When Ta2CaRb2O7 (I4/mmm, tetragonal) is calculated with r2SCAN meta-GGA, the electron density-of-states effective mass is 1.1 m_0, the effective DOS Nc (T = 300 K) is 3e+19 per cm³, the E_CB2 − E_CB1 is 0.13 eV, the mh* is 3.5 m_0, the valence-band density-of-states effective mass is 9.3 m_0 and the hole effective density of states (Nv) at 300 K is 7.1e+20 per cm³. We ran r2SCAN meta-GGA on VMgRbO4 (F-43m, cubic) and found that its electron density-of-states effective mass is 6.2 m_0, its effective DOS Nc (T = 300 K) is 3.9e+20 per cm³, its E_CB2 − E_CB1 is 0.27 eV, its mh* is 2.8 m_0, its valence-band density-of-states effective mass is 13 m_0 and its hole effective density of states (Nv) at 300 K is 1.2e+21 per cm³. We ran r2SCAN meta-GGA on AcSO4F (C2/m, monoclinic) and found that its electron density-of-states effective mass is 0.52 m_0, its effective DOS Nc (T = 300 K) is 9.4e+18 per cm³, its E_CB2 − E_CB1 is 0.79 eV, its mh* is 9.1 m_0, its valence-band density-of-states effective mass is 9.5 m_0 and its hole effective density of states (Nv) at 300 K is 7.4e+20 per cm³. We ran r2SCAN meta-GGA on WO3 (P-421m, tetragonal) and found that its electron density-of-states effective mass is 3.3 m_0, its effective DOS Nc (T = 300 K) is 1.5e+20 per cm³, its E_CB2 − E_CB1 is 0.00 eV, its mh* is 2.6 m_0, its valence-band density-of-states effective mass is 7.2 m_0 and its hole effective density of states (Nv) at 300 K is 4.8e+20 per cm³. When GaInN2 (Pmc21, orthorhombic) is calculated with r2SCAN meta-GGA, the electron density-of-states effective mass is 0.10 m_0, the effective DOS Nc (T = 300 K) is 8.2e+17 per cm³, the E_CB2 − E_CB1 is 2.77 eV, the mh* is 0.85 m_0, the valence-band density-of-states effective mass is 1.2 m_0 and the hole effective density of states (Nv) at 300 K is 3.4e+19 per cm³. When SnCdKRb (Amm2, orthorhombic) is calculated with r2SCAN meta-GGA, the electron density-of-states effective mass is 0.69 m_0, the effective DOS Nc (T = 300 K) is 1.4e+19 per cm³, the E_CB2 − E_CB1 is 0.63 eV, the mh* is 0.96 m_0, the valence-band density-of-states effective mass is 1.1 m_0 and the hole effective density of states (Nv) at 300 K is 2.8e+19 per cm³. We ran r2SCAN+U on Mo6Fe4Mg3O24 (P-1, triclinic) and found that its electron density-of-states effective mass is 7.1 m_0, its effective DOS Nc (T = 300 K) is 4.7e+20 per cm³, its CB1–CB2 separation within the CBM spin channel is 0.00 eV, its mh* is 32 m_0, its valence-band density-of-states effective mass is 12 m_0 and its hole effective density of states (Nv) at 300 K is 1e+21 per cm³. We ran r2SCAN meta-GGA on Li3CrNp2Se6 (C2/m) and found that its electron density-of-states effective mass is 1.6 m_0, its effective DOS Nc (T = 300 K) is 5.1e+19 per cm³, its CB1–CB2 separation within the CBM spin channel is 0.12 eV, its energy of the opposite-spin conduction band minimum above the CBM is 0.91 eV, its mh* is 1.4 m_0 and its valence-band density-of-states effective mass is 1.1 m_0. We ran r2SCAN+rVV10 on C10H7Br3N2O (P-1, triclinic) and found that its electron density-of-states effective mass is 7.4 m_0, its effective DOS Nc (T = 300 K) is 5e+20 per cm³, its E_CB2 − E_CB1 is 0.03 eV, its mh* is 9.2 m_0, its valence-band density-of-states effective mass is 8.6 m_0 and its hole effective density of states (Nv) at 300 K is 6.4e+20 per cm³. When Bi2YK3S6 (C2/m, monoclinic) is calculated with r2SCAN+rVV10, the electron density-of-states effective mass is 1.1 m_0, the effective DOS Nc (T = 300 K) is 3e+19 per cm³, the E_CB2 − E_CB1 is 0.96 eV, the mh* is 1.1 m_0, the valence-band density-of-states effective mass is 7.3 m_0 and the hole effective density of states (Nv) at 300 K is 5e+20 per cm³. When monoclinic LaSc3B4O12 (C2/c, monoclinic) is calculated with r2SCAN meta-GGA, the electron density-of-states effective mass is 30 m_0, the effective DOS Nc (T = 300 K) is 4.1e+21 per cm³, the E_CB2 − E_CB1 is 0.00 eV, the mh* is 2.7 m_0, the valence-band density-of-states effective mass is 2.7 m_0 and the hole effective density of states (Nv) at 300 K is 1.1e+20 per cm³. We ran r2SCAN+rVV10 on C12H36Cl2MoP4 (I-42m) and found that its electron density-of-states effective mass is 4.5 m_0, its effective DOS Nc (T = 300 K) is 2.4e+20 per cm³, its CB1–CB2 separation within the CBM spin channel is 0.00 eV, its energy of the opposite-spin conduction band minimum above the CBM is 1.14 eV, its mh* is 47 m_0 and its valence-band density-of-states effective mass is 7.8 m_0.